Q: What does r2SCAN give for As2CoTa6 (P-62m)?
A: The permittivity at 633 nm (ε1) is 2.5 and the permittivity at 633 nm (ε2) is 23.